compound; space group; functional; result
monoclinic Am(NO3)(SO4)·3H2O; P2_1/m, no. 11; HSE; calculated band gap 3.51 eV
tetragonal Ir4Mg2Sc2B; I4/mmm, no. 139; r²SCAN; states at the Fermi level 0.24 per eV per atom
Ca2Pt4Ge3Bi; P-4m2; r²SCAN; "width of hyperbolic range 0.00 eV; mean interband ε2 from 800 to 2500 nm 32"
triclinic C6H6LaNO8S; P-1, no. 2; r2SCAN+rVV10; "mean Bader basin volume (N) 8.8 Å³; mean Bader basin volume (H) 4.3 Å³; mean Bader basin volume (La) 17.6 Å³; mean Bader basin volume (C) 9.2 Å³; mean Bader basin volume (O) 15.4 Å³; mean Bader basin volume (S) 3.5 Å³"
trigonal Ga2CoLa3O9; P-3m1, no. 164; r2SCAN+U shifted to the HSE06 gap; "refractive index at 589 nm (across c) 2.22; refractive index at 589 nm (along c) 2.23"
tetragonal CuTi2As3; P-4m2, no. 115; r²SCAN; "quadrupole coupling size (Cu) 19.5 MHz; highest NQR line (Cu) 9.76 MHz"
tetragonal NbRb2Br6; I4/mmm, no. 139; r2SCAN+rVV10; "quadrupole coupling size (Nb) 86.0 MHz; highest NQR line (Nb) 14.3 MHz"
orthorhombic KP7; Pbcm, no. 57; r2SCAN+rVV10; volume 23.7 Å³ per atom
CuAuSeS3; P21/m; r²SCAN; mean electron effective mass 0.60 electron masses
orthorhombic ZnSc3; Immm, no. 71; r²SCAN; "permittivity at 633 nm (ε1) -0.58; permittivity at 633 nm (ε2) 16"
orthorhombic In3Mg5Sr2; Ibam, no. 72; r²SCAN; "electrons per atom (filled shells, In 5s) 1.6; band centre from the Fermi level (filled shells, In 5s) -5.41 eV; electrons per atom (filled shells, In 5p) 3.6; band centre from the Fermi level (filled shells, In 5p) -1.58 eV"
NaCaDyF6; P3; r²SCAN; "electron density of states mass 0.58 m_e; effective density of conduction states at 300 K 1.1e+19 per cm³; distance to the next conduction band 0.75 eV; hole mass 8.6 m_e; hole density of states mass 26 m_e; effective density of valence states at 300 K 3.3e+21 per cm³"